DFT results

SnGeSe4 [P2/m], point defect Sb_Se (next to 2 Ge and 1 Sn), 1 of 16 replaced by PET-OMAD-S (machine-learned potential) (remark: doubtful: it includes the strain energy of another functional's geometry) → energy of substitution 0.41 eV